Computed values

| crystal | symmetry | case | theory | remark | result |
|---|---|---|---|---|---|
| interstitial H in amorphous In-Ga oxide (In:Ga = 1:2) | - | mean over samples | hybrid DFT (HSE06) | a learned potential made the glass; not checked against measurements; the RPA puts such levels lower in energy | conduction band minimum minus the (+1/-1) transition level from the lowest formation energy over sites in each charge state (only the hydride included for -1) -0.73 eV; depth of the thermodynamic transition level ε(+1/-1) below the CBM, using the most stable site for each charge -0.44 eV |
| free-standing (110) film of 3 cation layers cut from zinc blende (F-43m) GaN | - | indexed with a = 4.5 Å, b = 4.5 Å, c = 4.5 Å, no adsorbates | r2SCAN+rVV10 | not checked against measurements; the k-mesh can miss a band edge | VBM depth below the mean vacuum level of the two faces 5.78 eV; electron affinity E_vac − EC (avg. of both sides) 4.23 eV; computed band gap (counting any surface states) 1.55 eV |
| a-InGaZnO (In:Ga:Zn = 5:1:6) | - | O atom (neighbours Zn at 1.87 Å (which has 3 O), In at 2.11 Å (6 O), In at 2.17 Å (6 O); 3.08 Å from the defect) at an O vacancy (charge +1; the missing O was bonded to 1 In, 1 Ga and 1 Zn; nearest metals Zn at 1.7 Å, Ga at 1.9 Å, In at 2.7 Å, Zn at 3.3 Å and Zn at 3.3 Å) | HSE06 on r2SCAN geometries | a learned potential made the glass; it may ionize in a larger cell; this form is never the stable one in HSE06 | s-channel spin population in the atom's projector augmented-wave sphere 0.005 electrons; p spin population ρp inside the atom's PAW sphere 0.049 electrons |
| bare (0001)-oriented ruthenium surface | - | C atom (in C14H16Ru; bonded to 2 C and Ru, and to Ru of the surface) of reacted Ru(EtCp)2 (split into C14H16Ru (on Ru) and 2 × H (on Ru)), areal coverage of 0.99 per square nanometer | PBEsol ΔSCF on r2SCAN+rVV10 geometries | not checked against measurements; other products may be lower | C 1s BE shift from Ru(EtCp)2 vapor (reference atom: C bonded to H, 2 C and Ru, with heavy neighbors at 1.43, 1.43 and 2.18 Å), with the work function of the surface before adsorption added -0.47 eV |
| 2-cation-layer free-standing (001) slab of α-PbO₂-structured GeO₂ (Pbcn) | - | indexed with a = 4.3 Å, b = 5.3 Å, c = 4.8 Å, no adsorbates | HSE06 on r2SCAN+rVV10 geometries | not checked against measurements; the film left that phase as it relaxed, and what it became depends on the search; the k-mesh can miss a band edge | VBM depth below the mean vacuum level of the two faces 9.50 eV; electron affinity E_vac − EC (avg. of both sides) 4.17 eV; computed band gap (counting any surface states) 5.33 eV |
| amorphous InGaZnO4 | - | O atom (bonded to 2 In and 1 Ga; 2.73 Å from the defect) at interstitial H (charge -1; as H on metal; nearest metals In at 1.8 Å, Zn at 2.0 Å, In at 2.2 Å, In at 2.7 Å and Zn at 2.8 Å) | DFT (r2SCAN) | such values missed their lab check; a learned potential made the glass; usually not the lowest form at this charge | ¹⁷O NMR quadrupolar coupling parameter C_Q 5.32 MHz; electric field gradient asymmetry parameter 0.13 |
| a-InGaZnO (In:Ga:Zn = 3:2:1) | - | In atom (bonded to 5 O; to 6 O without the defect; 3.09 Å from the defect) at interstitial H (charge +1; as a hydroxyl; nearest metals Ga at 2.4 Å, In at 2.6 Å, In at 2.9 Å, In at 2.9 Å and In at 3.1 Å) | LAK on r2SCAN geometries | such values missed their lab check, which had only other elements; a learned potential made the glass; includes a lasting rearrangement of the glass; the sign means little, as η is near 1 | ¹¹⁵In quadrupolar coupling constant C_Q -271 MHz |
| zinc-blende ZnS | F-43m | Cl migration by the vacancy mechanism, path: the lowest for long-range travel, on S's site, paired with a vacancy of S, charge +1 | DFT (r2SCAN) | a rival form or path lies close; not checked against measurements | lowest principal value of the elastic dipole difference, saddle point minus orientation-averaged ground state (positive = expansive) 8.9 eV; ΔP2 (ΔP1 ≤ ΔP2 ≤ ΔP3), principal values of the saddle-point elastic dipole minus the orientation-averaged ground-state dipole, positive = expansive 13.5 eV; largest principal value of the saddle-point elastic dipole tensor relative to the orientationally averaged ground-state dipole tensor (positive for lattice expansion) 22.1 eV |
| NF₃ adsorbate on non-crystalline HfO₂ with an areal density of 6.7 OH groups per nm² | - | undissociated, 0.84 molecules/nm² | r2SCAN+rVV10 | not checked against measurements; one small patch, and a learned potential made the glass | E_ads (negative for stable adsorption) -0.50 eV |
| α-quartz SiO2(0001) with 9.7 geminal silanols per nm² | - | C atom (in C11H25HfN3; bonded to 3 H and N; 3.0 Å above the adsorbate-free surface's top heavy atom; one of 5 alike) of reacted HfCp(NMe2)3 (turned into C11H25HfN3 (with H2 from the slab, on O)), coverage 0.70 per nm² | r2SCAN+rVV10 | other products may be lower | bonded C–H distance 1.09 angstrom; bonded C–N distance 1.47 angstrom |
| elementary step cyclo[CH₂CH₂CH₂CHCH]* → cyclo[CH₂CH₂CHCHCH]* + H* on the Rh(211) surface | - | - | optB88-vdW//rev-vdW-DF2 | not checked against measurements | reaction energy at infinite separation of the adsorbed species -0.34 eV |
| clean NiSi(010) slab (Miller indices referred to the Pnma cell with b shortest) | - | surface Ni atom (bonded to 4 Si, and to Cl of the adsorbate; 0.2 Å above the adsorbate-free surface's top heavy atom) beside reacted SiH2Cl2 (split into ClH2Si (on Ni and Si) and Cl (on Si)), areal coverage of 0.89 per square nanometer | RPBE ΔSCF on r2SCAN+rVV10 geometries | its lab check passed, but had no case like this; the thin slab distorts; the surface is metastable, as it has a lower form; other products may be lower | Ni 2p3/2 relative binding energy (substrate line set to zero) -0.91 eV |
| HfO₂ on In₃GaZn₂O₈ (both amorphous) | - | In atom (bonded to 5 O at 2.06 to 2.20 Å; 2.6 Å from the defect's centre; 3.2 Å into the amorphous In3GaZn2O8 from the interface) at N on O's site with added H (charge +3; spin moment 1 μB; 1.8 Å into the amorphous In3GaZn2O8 from the interface) in a stack | PBEsol ΔSCF on HSE06 geometries | atoms' shifts narrowly missed their lab check; one small model of the interface; includes a wider rearrangement of the stack; atoms move off their sites; a lower structure may be missing | In 3d initial-state shift with respect to the average binding energy in the interior of the amorphous In₃GaZn₂O₈ without the defect 0.47 eV; final-state shift ΔEFS(In 3d) vs. the mean line inside a-In₃GaZn₂O₈ without the defect -0.01 eV |
| an isolated pair of neutral Nb and W atoms | - | lowest electronic state found, head-on collision, by centre-of-mass energy | scalar-relativistic MP2 | not checked against measurements; lacks spin-orbit coupling, which matters here; far from CCSD(T), as second order isn't enough | closest-approach distance at 1 eV 1.568 angstrom; closest-approach distance at 3 eV 1.541 angstrom; closest-approach distance at 10 eV 1.469 angstrom; closest-approach distance at 30 eV 1.341 angstrom |
| In-Ga-O in the amorphous phase (In:Ga at. ratio 1:1) | - | In atom (bonded to 5 O at 2.08 to 2.31 Å), quenched, defect-free, sample ID 2 | DFT (r2SCAN) | such values missed their lab check, which had only other elements; a learned potential made the glass | ¹¹⁵In quadrupolar coupling constant C_Q -159 MHz; electric field gradient asymmetry parameter 0.52 |
| surface step [AlH₂(Me-amd)]_ads → [AlH₂]_ads + [Me-amd]_ads on the Al/Ni-terminated (110) facet of NiAl | - | Me-amd: N,N'-dimethylacetamidinate | optB88-vdW//rev-vdW-DF2 | this method puts whole depositions too far uphill | reaction energy at infinite separation of the adsorbed species 0.51 eV |
| 3.3 O atoms/nm² at the interface between CsCl-type RuSi(110) and CsCl-type RuSi(110) | - | lower layer first, close-packed rows parallel | PBEsol + Landauer transport | the same calculation in r2SCAN missed its lab check on sharp joins of pure metals; an idealized interface; a lower structure may exist | RA 3.02 fΩ m²; average reflection probability R 57.5 %; specific Landauer conductance (per unit area) 0.1904 ×10¹⁵ S/m² |
| 2×1-reconstructed Si(001), otherwise H-terminated | - | reaction Si2H6(g) → SiH3* + SiH3* (dissociative adsorption; SiH3 goes to the Si atom and SiH3 to the Ge atom) at the two atoms of one dimer (bare Si and bare Ge), 2.36 nm² slab cell | transition-state theory on HSE06-D3(BJ)//r2SCAN+rVV10 | r2SCAN+rVV10 missed its lab check on barriers | log10 of the rate constant in s⁻¹ from the adsorbed state at 800 °C 9.2; log10 of the rate constant in s⁻¹ from the adsorbed state at 1000 °C 9.7 |
| BaAg intermetallic | Pnma, orthorhombic | r2SCAN-optimized geometry with lattice parameters b < c < a | LAK | - | ⟨vF⟩ 3.80 ×10⁵ m/s |
| 2D In₂Se₃ (monolayer, structure type α-In₂Se₃) | - | lowest form kept from a search in a 3×1 cell, on the polar form's lattice, space group P1 | r2SCAN+rVV10 | not checked against measurements; only roughly relaxed, and may have returned to the polar or another known form | energy relative to the polar phase 0 meV per 5-atom cell; magnitude of the electrostatic potential step across it 0.100 V; height difference h between the uppermost and lowermost atomic planes 6.45 angstrom |
| loss of one O atom from adsorbed CO₂ to the Al/Co-terminated CoAl(110) surface, leaving CO* and O* | - | - | rev-vdW-DF2 | - | r(O···C) of the scissile bond in the transition structure 1.64 angstrom; imaginary frequency of the transition state (magnitude, rigid slab) 312 cm-1; q_Bader(ads) at the TS -1.25 e; ZPE correction to the forward barrier -0.03 eV |
| H_i defect in amorphous In-Ga-Zn oxide, cation ratio In:Ga:Zn = 1:2:1 | - | average of 3 sites, each coordinated by 1 Ga | hybrid DFT (HSE06) | a learned potential made the glass; not checked against measurements; in r2SCAN it would probably ionise first at some sites; a larger cell would probably lower r2SCAN's barrier at some sites | lowest saddle-point energy relative to the metal-bound H state for a single hop to a hydroxyl, q = -1 1.36 eV |
| gaseous MoO2 | - | name: molybdenum dioxide | PBE0-D3(BJ)//ωB97X-D3(BJ) | the singlet is spin-contaminated, so the true gap is probably about twice this | singlet–triplet splitting ΔEST (singlet minus triplet, no ZPE) 0.26 eV |
| SiGe (F-43m) with Bi on 6.25% of the Ge sites (1.5×10²¹ cm⁻³) | - | ordered alloy, periodic array of neutral dopants, at the undoped r2SCAN lattice, no spin-orbit coupling | HSE06 on r2SCAN geometries | not checked against measurements | rms electron–impurity matrix element times supercell volume at momentum transfer 1.13 Å⁻¹, 0.07 eV from the band edge 120 eV Å³ |
| gas-phase dissociative ionization e⁻ + Se(OMe) → Se + OCH3⁺ (rearranged) + 2 e⁻ | - | - | ωB97M-V//ωB97X-D3(BJ) | not checked against measurements | Eth (thermochemical, 0 K) 9.51 eV |
| CHNH₂* → CHNH* + H* step on the Si-terminated IrSi(011) slab (axes b < a < c) | - | - | RPBE//rev-vdW-DF2 | - | forward activation barrier from the adsorbed reactant 0.88 eV |
| cubic diamond (C) | - | Ti_C defect, neutral defects at 1e20 cm⁻³ | PBEsol (partly with r2SCAN force constants) + T-matrix and Boltzmann transport | the same calculation in r2SCAN missed its lab check; from a small supercell, whose images affect the defect strongly | mean inverse phonon lifetime at 4 THz from defect-induced force-constant changes alone 0.36 ns⁻¹; mean inverse phonon lifetime at 6 THz from defect-induced force-constant changes alone 1.9 ns⁻¹; mean inverse phonon lifetime at 8 THz from defect-induced force-constant changes alone 6.6 ns⁻¹; mean inverse phonon lifetime at 12 THz from defect-induced force-constant changes alone 57 ns⁻¹; mean inverse phonon lifetime at 16 THz from defect-induced force-constant changes alone 200 ns⁻¹; mean inverse phonon lifetime at 24 THz from defect-induced force-constant changes alone 120 ns⁻¹ |
| Cu₃P (copper phosphide) | P6₃cm, hexagonal | crystal structure from r2SCAN | DFT (r2SCAN) | - | ⟨vF⟩ 6.09 ×10⁵ m/s |
| NiCl₂ surface with (101̄4) orientation | - | reaction Ni* + 2 Cl* + 2 N2H4(g) → Ni vacancy + NiCl2(N2H4)2(g) at a top Ni atom (originally bonded to 5 Cl), lateral cell area of 1.44 nm² | r2SCAN+rVV10 | not checked against measurements; another spin state is close in energy | overall reaction energy per removed atom 0.52 eV |
| peroxide O-O dimer (self-trapped holes, defect charge +2) in amorphous In-Ga-O (2:1 In:Ga) | - | on atoms no more than a few Å from an O site at the VB top that originally had Ga–O bonds of 1.86 and 1.87 Å and one In–O bond of 2.15 Å | DFT (r2SCAN) | a learned potential made the glass; not checked against measurements, and a related check on crystals missed; one site in one model | transition level (0/2+) below Ec 1.21 eV; transition level (0/2+) above Ev 0.29 eV |
| the reactant complex of the gas-phase ligand exchange Cu(Me-amd) + BH3 → CuH + BH2N(C(CH3)(NCH3))(CH3) | - | singlet; Me-amd: N,N'-dimethylacetamidinate | PBE0-D3(BJ)//ωB97X-D3(BJ) | not checked against measurements | H(298 K) − ΣH(free reactants, 298 K) -127.6 kJ mol⁻¹ |
| gas-phase reaction SiH3Cl → SiH2Cl + H | - | - | a collision-limit estimate on CCSD(T)//PBE0-D3(BJ) | not checked against measurements | common logarithm of an upper bound on the high-pressure-limit rate constant in s⁻¹ at 200 °C -25.2; common logarithm of an upper bound on the high-pressure-limit rate constant in s⁻¹ at 300 °C -17.8; common logarithm of an upper bound on the high-pressure-limit rate constant in s⁻¹ at 400 °C -12.6 |